Simulation summary

Within r2SCAN, PrAgSe2 [P21/c] is found to have a ρ of 6.76 g/cm³ and a signed distance to the hull of all other phases (positive above) of 0 meV atom⁻¹.
Within r2SCAN, Cr2CN [P-6m2] is found to have a ρ of 6.72 g/cm³, a signed distance to the hull of all other phases (positive above) of 165 meV atom⁻¹, an energy of cohesion of 5.11 eV/atom and a density of states at the Fermi energy of 0.48 per eV per atom.
Sc2IF5 [P4/mbm] was studied in r2SCAN, where its ρ equals 3.03 g/cm³, its signed distance to the hull of all other phases (positive above) equals 26 meV atom⁻¹ and its energy of cohesion equals 5.48 eV/atom.
Within r2SCAN+rVV10, Ag2CdSnS4 [Pm] is found to have a ρ of 4.90 g/cm³, a signed distance to the hull of all other phases (positive above) of 74 meV atom⁻¹, an energy of cohesion of 3.30 eV/atom and a density of states at the Fermi energy of 0.01 per eV per atom. Measurements on Ag2CdSnS4 (orthorhombic, Cmc21) find a density of 4.9521 g/cm³ (X-ray density).
Within r2SCAN, Ni6Pt10B [I4/mmm] is found to have a ρ of 16.55 g/cm³, a signed distance to the hull of all other phases (positive above) of 77 meV atom⁻¹, an energy of cohesion of 5.43 eV/atom and a density of states at the Fermi energy of 0.97 per eV per atom.
Sc2Ru3Si [P63/mmc] was studied in r2SCAN, where its ρ equals 7.37 g/cm³, its signed distance to the hull of all other phases (positive above) equals 69 meV atom⁻¹, its energy of cohesion equals 5.88 eV/atom and its density of states at the Fermi energy equals 0.65 per eV per atom.
Within r2SCAN+U, MgMn3Mo4O16 [P2] is found to have a ρ of 5.08 g/cm³ and a signed distance to the hull of all other phases (positive above) of 1 meV atom⁻¹.
Within vdW-DF3-opt2, CuAlP2Se6 [R3] is found to have a ρ of 4.54 g/cm³ and a signed distance to the hull of all other phases (positive above) of -7 meV atom⁻¹.